{"formula": "Nb48Si15P", "sg": "P1", "xc": "DFT (r2SCAN)", "bulk modulus [GPa]": 190}
{"formula": "Tm3O4Cl", "sg": "Cmcm", "xc": "r²SCAN+rVV10", "density [g/cm³]": 7.96, "energy above competing phases [meV/atom]": 26}
{"formula": "Ta4VSi3", "sg": "I4/mcm", "case": "(321) surface", "xc": "DFT (r2SCAN)", "surface energy [J/m2]": 2.62}
{"formula": "CsSmZnTe3", "sg": "Cmcm", "case": "(011) surface", "xc": "r²SCAN+rVV10", "surface energy [J/m2]": 0.40}